formula	space group	system	functional	remark	result	measured
ordered FeGa0.25Al0.75	#47	-	MS1	doubtful: the cells may be in different spin or electronic states, so their differences needn't come from the stated change	electronic DOS in a window of about ±0.4 eV centered on the Fermi energy 0.477 states/eV per atom; spin polarisation of the electronic states near the Fermi level -47.16 %; largest atomic spin magnetic moment 0.942 μB	-
Y2Ru4BCP2	#12	-	optPBE-vdW	-	formation enthalpy -0.71 eV per atom	-
PtPd2Ni5	#25	neutral Ni monovacancy (site 5 of 5), 32-atom supercell, elemental reference states	DFT-PBEsol	-	ΔE_f 1.40 eV	-
Sn2PtSe6	#148	2D sheet, N = 2 layers	HSEsol	-	electron effective mass 0.66 m₀	-
RaMnSbF	P4/nmm	(100) surface, 4.5 Å film	HSE03	not the ground state	calculated VBM–CBM gap 0.00 eV	-
Y6Cu2ZnAg3	#107	-	r2SCAN+D3(BJ)	-	electronic DOS in a window of about ±0.4 eV centered on the Fermi energy 0.681 states/eV per atom	-
CaMgP	I4/mmm	(100) surface, 8.2 Å film	DFT-HSE06	-	ionization potential (IP) 3.25 eV	-
Ti2IrSi2	#12	(010) surface, 3.9 Å thick film	DFT-PBEsol	-	WF 4.56 eV	-
zinc blende beryllium oxide	-	(110) surface, 10.8 Å thick film	HISS	-	calculated smallest valence-to-conduction band gap at the same k-point 8.257 eV	bulk BeO (P63mc): band gap 10.4 eV
Mo2S2SeTe	#187	Br atom occupying a Se lattice site, substituted fraction x = 1/6	r2SCAN+rVV10	doubtful	energy of substitution 1.13 eV	-
BaMoF6	#166	-	r2SCAN+D3(BJ)-ATM	-	net spin moment 0.25 Bohr magnetons per atom	-
Sr3Au2Sn	P4/mmm	(101) surface, 14.4 Å film	r2SCAN+SOC	doubtful: it includes the strain energy of another functional's geometry	E_surf 0.80 J/m^2	-
Hf3ZrS2Se6	Pm	-	HSE06+D3	-	a-axis length 6.290 Å; b 3.716 Å; lattice constant c 12.86 Å; ρ 6.432 g/cm³; mean distance to the closest neighbouring atom 2.607 Å; lattice parameter β (conventional cell) 90.17 deg	-
Ta4PtNi	#124	-	EAM (force field)	-	c44 59.90 GPa; Poisson's ratio ν_H in the Hill approximation 0.368; polycrystalline longitudinal sound velocity 3.773 km/s; polycrystalline transverse sound velocity 1.724 km/s; elastic Debye temperature θ_D 227.0 K	-
Ti2Al	#194	neutral Ti on the Al site, Al-rich limit, 36-atom supercell	DFT-PBEsol	-	ΔE_f 1.77 eV	-
Sc2RuIr	-	(110) film, about 9 Å thick, with Co for the outermost Ir	DFT-PBEsol	-	electronic DOS in a window of about ±0.2 eV centered on the Fermi energy 1.002 states/eV per atom; spin polarisation of the electronic states near the Fermi level -20.51 %; largest atomic spin magnetic moment 0.448 μB	-
CoAs2O6	#162	(11-20) surface, 9.6 Å thick film	PBEsol+DMFT	not the ground state	largest long-lived d-shell local moment in the paramagnetic state 2.917 μB; largest instantaneous d-shell moment m_inst 2.935 μB	-
In4AlN3P2	R3m	-	AM05	-	electronic DOS in a window of about ±0.4 eV centered on the Fermi energy 0.090 states/eV per atom	-
BaCaZn2Sn2	#164	(11-20) surface, 7.0 Å thick film	DFT-PBEsol	-	E_surf 0.81 J/m^2	-
Ba2SeH2	#164	-	DFT (LDA)	-	calculated smallest valence-to-conduction band gap at the same k-point 2.107 eV	-
Hf4C3N	#123	(110) surface, 11.4 Å thick film	DFT-HSE06	-	electronic DOS in a window of about ±0.2 eV centered on the Fermi energy 0.117 states/eV per atom	-
Ag8Zn2Ga	-	(001) thin film, with a thickness of about 12 Å, orientation given in the ordered crystal's own axes	DFT-HSE06	-	electronic DOS in a window of about ±0.2 eV centered on the Fermi energy 0.304 states/eV per atom	-
SrHfIr2Al	#119	(100) surface, 8.5 Å thick film	DFT-PBEsol	-	WF 3.58 eV	-
Zn4Si3GeO12	#8	-	DFT-r2SCAN	doubtful: the cell and its end members may not have kept one structure	energy of mixing ΔE_mix (reference states: ZnSiO3 and ZnGeO3, both in space group Ibam) -0.503 meV/atom	-
Sc2Co3Cu3Au	#8	-	DFT-PBEsol	-	average volume per atom 13.4 Å3/atom	-
AgCuAlInTe4	#82	-	rSCAN	doubtful: it includes the strain energy of another functional's geometry	formation enthalpy -0.39 eV per atom	-
SrYO4	#12	-	SevenNet-l3i5 (machine-learned potential)	-	elastic Debye temperature θ_D 338.0 K	-
K2Ag2GeSe4	#70	(010) surface, 10.2 Å thick film	MS0	-	ionization potential (IP) 5.24 eV	-
Ba3W2O9	#167	Mg atom occupying a W lattice site, substituted fraction x = 1/4	r2SCAN+rVV10	-	net magnetic moment of the simulation cell (spin only) 4 μB; largest atomic spin magnetic moment 0.825 μB	-
Cu2MoSe4	#111	-	r2SCAN+rVV10	-	electron effective mass 0.98 m₀	-
Ti6CuAlGa	#174	-	DFT (LDA)	doubtful: it includes the strain energy of another functional's geometry	formation enthalpy -0.22 eV per atom	-
chalcopyrite ZnSiP2	I-42d	Mg substituting for Zn, 1 in 8	DD-RSH-CAM	-	calculated ε(lowest unoccupied) − ε(highest occupied) 1.965 eV	-